When Tl2GeF6 (#225) is calculated with r2SCAN, the V/N is 17.1 Å^3/atom. We ran r2SCAN+SOC on a neutral Sb vacancy (site 5 of 6) in ordered Ga0.5Al0.5As0.25Sb0.75 (#8) (relative to the pure elements, supercell of 48 atoms) (remark: doubtful: it includes the strain energy of another functional's geometry) and found that its ΔE_f is 3.25 eV. We ran LDA on a neutral interstitial B atom in Ba3Zn4Ge2 (#12) (27-atom supercell) and found that its DOS within ~0.4 eV of E_F is 0.575 states/eV per atom. When the (110) surface of TaRuO4 (I41md) (4.8 Å film) is calculated with MACE-MPA-0 (machine-learned potential), the surface formation energy is 1.11 J/m^2.